Calculated properties

Compound & Symmetry & Method & Remark & Energy of mixing from BaZrAs2O8 and BaZrP2O8 in the C2/m structure [meV/atom] \\
\hline
BaZrAsPO8 & Cm, #8 & HSE & doubtful: the cell and its end members may not have kept one structure & 3.787 \\